Compound	System	Method	Strain energy [meV atom⁻¹]	Uniaxial tensile stress (negative in compression) [GPa]
Si-III	under uniaxial strain of +3% in the [001] direction, other dimensions fixed	DFT-PBEsol	8.135	4.890